Simulation summary

According to LAK on r2SCAN geometries, an O atom (bonded to 1 Ga and 3 Zn; 2.80 Å from the defect) at an O vacancy holding one H (charge -1; as H on metal; the missing O was bonded to 1 In, 1 Ga and 1 Zn; nearest metals Ga at 1.8 Å, Zn at 1.9 Å, In at 2.6 Å, Ga at 2.8 Å and Ga at 3.4 Å) in amorphous InGaZnO4 of low density (5.53 g/cm³) (remark: such values missed their lab check; a learned potential made the glass; metals trap two of the electrons, and in HSE06 such forms are almost never as stable as charge +1) has an electric quadrupole coupling constant C_Q of the O-17 nucleus of -2.06 MHz.